DFT results

orthorhombic LiGaSe2 (Ima2, No. 46) / SevenNet-l3i5 (machine-learned potential) / polycrystalline shear modulus in the Voigt-Reuss-Hill approximation: 13.31 GPa / modulus of elasticity (Hill average): 35.14 GPa / ω_max(Γ) of the simulation cell: 426.4 cm^-1 / configurational energy (R3m ordering taken as zero): -39.02 meV/atom / VRH Poisson's ratio: 0.320 / longitudinal wave velocity of the polycrystalline aggregate: 3.522 km s⁻¹
Ga2PAs (Pmn21), on the lattice of In2PAs / DFT (r2SCAN) / polycrystalline shear modulus in the Voigt-Reuss-Hill approximation: 33.73 GPa / modulus of elasticity (Hill average): 65.67 GPa / longitudinal wave velocity of the polycrystalline aggregate: 4.181 km s⁻¹ / aggregate shear-wave velocity VS: 2.995 km s⁻¹ / Debye temperature from elastic constants: 321.3 K
tetragonal PbWSe4 (I4_1/a, No. 88) / DFT-PBEsol / polycrystalline shear modulus in the Voigt-Reuss-Hill approximation: 8.53 GPa / modulus of elasticity (Hill average): 23.71 GPa / C11: 60.31 GPa / C12: 34.32 GPa / C13: 29.60 GPa
B2 TiZn (Pm-3m) / DFT-PBE / polycrystalline shear modulus in the Voigt-Reuss-Hill approximation: 43.47 GPa / modulus of elasticity (Hill average): 115.1 GPa / C11: 125.3 GPa / C12: 100.5 GPa / C44: 93.66 GPa / VRH Poisson's ratio: 0.324